First-principles data

## a free-standing (111) film of 5 cation layers cut from non-polar orthorhombic (Pbcn) ZrO2, indexed on a 5.0 × 5.6 × 5.2 Å cell, with 1 HF taken up on each face per 48 Å² cell
r2SCAN+rVV10 results
remark: not checked against measurements
relative energy of the parent bulk polymorph, referenced to bulk monoclinic P21/c: 142.5 meV per cation

## a free-standing (001) film of 2 cation layers cut from polar orthorhombic (Pca21) HfO2, polar axis c, with 2 H2O taken up on each face per 26 Å² cell, faces named by its polarization as cut
HSE06 on r2SCAN+rVV10 geometries results
remark: not checked against measurements
relative energy of the parent bulk polymorph, referenced to bulk monoclinic P21/c: 72.4 meV per cation

## vacuum-separated Hf0.5Zr0.5O2 (110) slab containing 3 cation planes and constructed from the tetragonal structure (space group P42/nmc), clean slab, Hf and Zr on alternating planes, indexed to a 3.6 × 3.6 × 5.2 Å bulk cell
LDA on r2SCAN+rVV10 geometries results
remark: not checked against measurements
relative energy of the parent bulk polymorph, referenced to bulk monoclinic P21/c: 84.7 meV per cation